DFT results

At the G0W0 from r2SCAN level, Na₄CdP₂ (sodium cadmium phosphide) in No. 31 shows a G₀W₀ conduction-band complexity factor of 1, a minimum eigenvalue of the G0W0 electron effective mass tensor of 0.12 m0, a G0W0 electron effective mass along the heaviest direction of 0.24 m0, an assured electron Fermi-surface complexity factor Nv*K* at the G₀W₀ level of 1 and an assured DOS mass md* for electrons from G₀W₀ of 0.15 m0.
According to G0W0 from r2SCAN, Pd₂SnS₆ (palladium tin sulfide) in No. 164 has a G₀W₀ conduction-band complexity factor of 9.3, a minimum eigenvalue of the G0W0 electron effective mass tensor of 0.49 m0, a G0W0 electron effective mass along the heaviest direction of 2.96 m0, an assured electron Fermi-surface complexity factor Nv*K* at the G₀W₀ level of 6.8 and an assured DOS mass md* for electrons from G₀W₀ of 2.08 m0.
According to G0W0 from r2SCAN, NaScS₂ (sodium scandium sulfide) in No. 166 has a G₀W₀ conduction-band complexity factor of 4.3, a minimum eigenvalue of the G0W0 electron effective mass tensor of 0.61 m0, a G0W0 electron effective mass along the heaviest direction of 1.00 m0, an assured electron Fermi-surface complexity factor Nv*K* at the G₀W₀ level of 4.3 and an assured DOS mass md* for electrons from G₀W₀ of 1.86 m0.
At the G0W0 from r2SCAN level, KNbSe₂ (potassium niobium selenide) in No. 194 shows a G₀W₀ conduction-band complexity factor of 7.9, a minimum eigenvalue of the G0W0 electron effective mass tensor of 0.55 m0, a G0W0 electron effective mass along the heaviest direction of 1.17 m0, an assured electron Fermi-surface complexity factor Nv*K* at the G₀W₀ level of 7.7 and an assured DOS mass md* for electrons from G₀W₀ of 3.34 m0.
According to G0W0 from r2SCAN, ZrSeS in P3m1 has a G₀W₀ conduction-band complexity factor of 5.1, a minimum eigenvalue of the G0W0 electron effective mass tensor of 0.53 m0, a G0W0 electron effective mass along the heaviest direction of 2.04 m0, an assured electron Fermi-surface complexity factor Nv*K* at the G₀W₀ level of 5.1 and an assured DOS mass md* for electrons from G₀W₀ of 2.09 m0.
At the G0W0 from r2SCAN level, Li4CdP2 in Cc shows a G₀W₀ conduction-band complexity factor of 1.1, a minimum eigenvalue of the G0W0 electron effective mass tensor of 0.30 m0, a G0W0 electron effective mass along the heaviest direction of 0.80 m0, an assured electron Fermi-surface complexity factor Nv*K* at the G₀W₀ level of 1.1 and an assured DOS mass md* for electrons from G₀W₀ of 0.42 m0.
According to G0W0 from r2SCAN, rhombohedral GeTe has a G₀W₀ conduction-band complexity factor of 5.5, a minimum eigenvalue of the G0W0 electron effective mass tensor of 0.10 m0, a G0W0 electron effective mass along the heaviest direction of 0.27 m0, an assured electron Fermi-surface complexity factor Nv*K* at the G₀W₀ level of 5.5 and an assured DOS mass md* for electrons from G₀W₀ of 0.53 m0.
At the G0W0 from r2SCAN level, ZnPdO3 in C2/m shows a G₀W₀ conduction-band complexity factor of 2.3, a minimum eigenvalue of the G0W0 electron effective mass tensor of 0.90 m0, a G0W0 electron effective mass along the heaviest direction of 3.41 m0, an assured electron Fermi-surface complexity factor Nv*K* at the G₀W₀ level of 2.2 and an assured DOS mass md* for electrons from G₀W₀ of 2.50 m0.
According to G0W0 from r2SCAN, TlScS2 in R-3m has a G₀W₀ conduction-band complexity factor of 3.6, a minimum eigenvalue of the G0W0 electron effective mass tensor of 0.58 m0, a G0W0 electron effective mass along the heaviest direction of 0.81 m0, an assured electron Fermi-surface complexity factor Nv*K* at the G₀W₀ level of 3.6 and an assured DOS mass md* for electrons from G₀W₀ of 1.66 m0.
According to G0W0 from r2SCAN, Ga₂Al₂C₃ (gallium aluminum carbide) in No. 166 has a G₀W₀ conduction-band complexity factor of 3.4, a minimum eigenvalue of the G0W0 electron effective mass tensor of 0.28 m0, a G0W0 electron effective mass along the heaviest direction of 0.49 m0, an assured electron Fermi-surface complexity factor Nv*K* at the G₀W₀ level of 3.4 and an assured DOS mass md* for electrons from G₀W₀ of 0.73 m0.
According to G0W0 from r2SCAN, MgPtS₃ (magnesium platinum sulfide) in No. 148 has a G₀W₀ conduction-band complexity factor of 5.1, a minimum eigenvalue of the G0W0 electron effective mass tensor of 0.91 m0, a G0W0 electron effective mass along the heaviest direction of 1.35 m0, an assured electron Fermi-surface complexity factor Nv*K* at the G₀W₀ level of 5.1 and an assured DOS mass md* for electrons from G₀W₀ of 3.45 m0.
According to G0W0 from r2SCAN, CaV2O6 in I4/mmm has a G₀W₀ conduction-band complexity factor of 4.3, a minimum eigenvalue of the G0W0 electron effective mass tensor of 0.52 m0, an assured electron Fermi-surface complexity factor Nv*K* at the G₀W₀ level of 4.3 and an assured DOS mass md* for electrons from G₀W₀ of 2.07 m0.
At the G0W0 from r2SCAN level, KNbS₂ (potassium niobium sulfide) in No. 194 shows a G₀W₀ conduction-band complexity factor of 8.3, a minimum eigenvalue of the G0W0 electron effective mass tensor of 0.58 m0, a G0W0 electron effective mass along the heaviest direction of 1.17 m0, an assured electron Fermi-surface complexity factor Nv*K* at the G₀W₀ level of 8 and an assured DOS mass md* for electrons from G₀W₀ of 3.29 m0.
According to G0W0 from r2SCAN, ZnInGaGeAs₄ in No. 7 has a G₀W₀ conduction-band complexity factor of 0.9, a minimum eigenvalue of the G0W0 electron effective mass tensor of 0.05 m0, a G0W0 electron effective mass along the heaviest direction of 0.05 m0, an assured electron Fermi-surface complexity factor Nv*K* at the G₀W₀ level of 0.9 and an assured DOS mass md* for electrons from G₀W₀ of 0.05 m0.
At the G0W0 from r2SCAN level, MgPdO₃ (magnesium palladium oxide) in No. 148 shows a G₀W₀ conduction-band complexity factor of 5.4, a minimum eigenvalue of the G0W0 electron effective mass tensor of 1.63 m0, a G0W0 electron effective mass along the heaviest direction of 2.73 m0, an assured electron Fermi-surface complexity factor Nv*K* at the G₀W₀ level of 5.4 and an assured DOS mass md* for electrons from G₀W₀ of 6.85 m0.